Simulation summary

wurtzite GaN with Mg on 16.7% of the cation sites and Ti on 16.7% of the cation sites, (0001) film at +2% biaxial strain, one quasi-random Ga32Mg8Ti8N48 cell, lowest unconstrained path found for polarization reversal in 48 formula units / r2SCAN+rVV10 / volume per cation site (TS): 24.20 Å^3 / lattice parameter ratio c/a of the transition-state structure: 1.564 / computed bandgap (at the transition state): 1.95 eV